Computed values

baddeleyite (zirconium dioxide), chlorine-on-oxygen substitution neighboring a carbon-on-oxygen substitution (ClO–CO), charge -2, spin 1/2, on the O site with 4 Zr at a mean 2.21 Å and the O site with 3 Zr at a mean 2.09 Å, about C1 symmetry, nucleus: Zr with 6 O at 2.11 to 2.28 Å and 1 Cl at 2.41 Å, with the most spin by HSE (remark: hardly checked against measurements for such a metal; the orbital term is left out, and may be large; the isotropic part lacks core polarization) => Zr-91 spin-dipolar hyperfine constant A_dip (A∥ = A_iso + 2A_dip) -10.3 MHz